DFT results

crystal	symmetry	system	theory	net spin magnetic moment per cell [μ_B]	maximum site-projected spin moment [μ_B]
Mg2BiAsO6	#63	P-for-O substitution (PO) (3-fold site), 4.17% P substitution	BEEF-vdW	1	0.324